Au3Bi(100) surface (Pmmn), 7.0 Å film
functional: PBEsol
remark: doubtful: it includes the strain energy of another functional's geometry
surface formation energy: 0.90 J/m^2

NbMo3Se8 (Pmm2)
functional: r2SCAN+D3(BJ)
N(E) within ~0.4 eV of EF: 0.301 states/eV per atom